Crystal; Symmetry; Case; Functional; Remark; Result; experimental value
Ti₂N₂ClBr; Pmm2, #25; free-standing 2D crystal, 2 layers; LDA; doubtful; electron affinity (EA) 5.66 eV; -
tantalum niobium nitride TaNbN; P31m, #157; neutral B at an interstitial site, 27-atom cell, from the pure elements; MACE-MPA-0 (machine-learned potential); -; formation energy -0.03 eV; -
zirconium tantalum carbide Zr₃Ta₂C₅; C2/m, #12; neutral vacant Zr site (site 2 of 2), 30-atom cell; r2SCAN; -; DOS within ~0.4 eV of EF 0.180 states/eV per atom; -
aluminum niobium oxide AlNbO₄; I4̄m2, #119; neutral Al on the Nb site, 30-atom cell; AM05; -; "net magnetic moment of the simulation cell (spin only) 2 μB; maximum spin magnetic moment on a single atom 0.614 μB"; -
MnP-type NiGe; -; (100) slab, 13.5 Å film; r2SCAN; doubtful: it includes the strain energy of another functional's geometry; surface energy per unit area 1.98 J/m^2; -
layered hexagonal AlN; -; Mg dopant on an Al site, 1 in 16; PBEsol; doubtful; "net magnetic moment of the simulation cell (spin only) 0.118 μB; maximum spin magnetic moment on a single atom 0.008 μB"; -
V₂Nb₂CN₃; Cm, #8; (010) slab, 4.6 Å film; PBE; -; electron work function 3.95 eV; -
Si₉Ge₃N₁₆; P1, #1; -; PBE; doubtful: it includes the strain energy of another functional's geometry; ΔE_mix vs. P31c Ge₃N₄ and P31c Si₃N₄ 5.469 meV atom⁻¹; -
GaBP₂; P3m1, #156; -; HSE06@PBE; -; computed electronic band gap 1.01 eV; -
zirconium niobium nitride Zr₂NbN₃; P3̄m1, #164; O dopant on a N site (next to 6 Zr), 1 in 12; PBEsol; -; energy of substitution -1.35 eV; -
calcium hafnium zirconium telluride Ca₂HfZrTe₆; P2₁/c, #14; -; r2SCAN; doubtful: it includes the strain energy of another functional's geometry; E_f -1.28 eV per atom; -
tetragonal WSi₂; -; (001) slab, 3.9 Å film; PBEsol; -; electron work function 4.52 eV; WSi2 (I4/mmm): work function 4.62 eV